r²SCAN run on amorphous 5:1:6 indium-gallium-zinc oxide, O atom (bonded to 2 In and 2 Zn; 3.60 Å from the defect) at an O vacancy (charge +2; the missing O was bonded to 2 In and 1 Ga; nearest metals In at 2.2 Å, Ga at 2.5 Å, Zn at 3.2 Å, Zn at 3.3 Å and In at 3.3 Å) (remark: such values missed their lab check; a learned potential made the glass; includes a lasting rearrangement of the glass) finished: C_Q(¹⁷O) = 5.36 MHz, quadrupolar asymmetry = 0.30
scalar-relativistic CCSD(T) run on Ga + Sr system (two neutral atoms in free space), pair energy minus the sum of the isolated-atom energies, lowest state found (remark: not checked against measurements) finished: two-body interaction energy at 2.6 Å separation = 0.382 eV
PBE0-D3(BJ)/SMD//B3LYP-D4 run on Si–Ge bond cleavage in SiH2F-GeH3 (a cluster model of SiGe) by HF2⁻ in aqueous solution, 1 M etchant, 3 more waters treated explicitly, associative channel (remark: this method missed its lab check) finished: reactant-complex free energy at 25 °C, referenced to the free reactants = 26.6 kJ/mol, free-energy difference at 25 °C (first intermediate, an adduct, minus separated reactants) = 14.2 kJ/mol, Gibbs free energy change ΔG on going from the separated reactants to the second TS (Si–Ge scission) at 25 °C = 51.6 kJ/mol, Gibbs free energy of the second intermediate (bond cleaved, new group on the central atom) relative to the separated reactants at 25 °C = 47.3 kJ/mol, third transition-state free energy at 25 °C for silicon–fluorine bond formation with hydrogen transfer, referenced to infinitely separated reactants = 49.0 kJ/mol, Gibbs free energy of intermediate 3 (bond cleaved, new group on the central atom) relative to the separated reactants at 25 °C = 29.6 kJ/mol
r²SCAN+rVV10 run on F-terminated Si(100)-(2×1) (one F per dimer atom), etch step (*Si)2CF2 + F2(g) → (*Si)CF3 + *SiF (F2 breaking the C-Si back bond; once the site has reacted with 1 F2; C in place of the reacting Si atom), 1.18 nm² surface cell finished: ΔZPE_rxn (separated reactants → product) = 0.12 eV
ωB97M-V//ωB97X-D3(BJ) run on the gas-phase dissociative electron attachment e⁻ + SiH2FBr → SiHFBr + H⁻ (remark: not checked against measurements) finished: thermodynamic threshold (T = 0 K) = 3.19 eV
HSE06-D3(BJ)//r²SCAN+rVV10 run on dried a-SiO2 with strained, exposed Si sites and 1.4 free OH/nm², reaction O-H* + GeCl4 → O-GeCl3* + HCl, 1.45 nm² supercell (remark: r2SCAN+rVV10 missed its lab check on barriers; one patch of a glass that a learned potential made; the slab has a lower form) finished: barrier height measured from the adsorbed state = 1.21 eV, apparent barrier (transition state vs. separated reactants) = 0.50 eV
a collision-limit estimate on CCSD(T)//PBE0-D3(BJ) run on gas-phase reaction SiF3(OSiH3) → SiF2(OSiH3) + F (remark: not checked against measurements) finished: log10 of the upper-bound first-order rate constant (s⁻¹) in the high-pressure limit at 200 °C = -58.4, log10 of the upper-bound first-order rate constant (s⁻¹) in the high-pressure limit at 300 °C = -45.2, log10 of the upper-bound first-order rate constant (s⁻¹) in the high-pressure limit at 400 °C = -35.9
HSE06 ΔSCF run on Hf0.5Zr0.5O2 (orthorhombic, (100) orientation) on SiO2 (amorphous), Zr atom (bonded to 6 O at 2.00 to 2.73 Å; 1.8 Å from the defect's centre; 1.3 Å into the orthorhombic Hf0.5Zr0.5O2 from the interface) at an O vacancy (charge 0; 0.4 Å into the orthorhombic Hf0.5Zr0.5O2 from the interface) in a stack (remark: atoms' shifts narrowly missed their lab check; one small model of the interface; the alloy is an ordered stand-in) finished: Zr 3d chemical shift relative to the same atom in the absence of the defect = -1.27 eV
a collision-limit estimate on PBE0-D3(BJ) run on the gas-phase reaction BBr3(py) → BBr3 + pyridine, py: pyridine (remark: not checked against measurements) finished: log10 of the upper-bound first-order rate constant (s⁻¹) in the high-pressure limit at 200 °C = 4.8, log10 of the upper-bound first-order rate constant (s⁻¹) in the high-pressure limit at 300 °C = 7.3, log10 of the upper-bound first-order rate constant (s⁻¹) in the high-pressure limit at 400 °C = 9.0
harmonic transition-state theory on RPBE//rev-vdW-DF2 run on the reaction SiBr2I2* → SiBrI2* + Br* on Si-terminated TaSi2(10-12) (remark: the path may rise further; only an estimate, as no saddle converged; further bonds break past the saddle) finished: log10 kb (s⁻¹ per site, unit coverages) at 300 °C = 0.2, log10 of the reactive sticking coefficient at 300 °C = -11.1
B2GP-PLYP-D3(BJ)//ωB97X-D3(BJ) run on gaseous RhOCl⁺, doublet, cation of: chlorooxorhodium (remark: a ground state's spin is unsure; spin-contaminated) finished: Eel(quartet) − Eel(doublet) = 0.05 eV
LAK on r²SCAN geometries run on a-InGaZnO4 (cooling rate 270 K/ps), Zn atom (bonded to 5 O; to 4 O without the defect; 3.50 Å from the defect) at an O vacancy holding two H (charge 0; as two H on metals; the missing O was bonded to 1 In, 1 Ga and 2 Zn; nearest metals Ga at 1.9 Å, Zn at 2.1 Å, Zn at 3.1 Å, In at 3.3 Å and In at 3.4 Å) (remark: such values missed their lab check; a learned potential made the glass; includes a lasting rearrangement of the glass) finished: ⁶⁷Zn C_Q = -26.9 MHz